First-principles data

a single Al adatom on Pd(100); PBEsol; distance to the nearest Pd atom (at its lowest site) 2.37 Å; height above the clean surface's outermost atom (at its lowest site) 1.26 Å; Bader charge (at its lowest site) 1.54 e; magnitude of its Hirshfeld spin moment (at its lowest site) 0.00 μB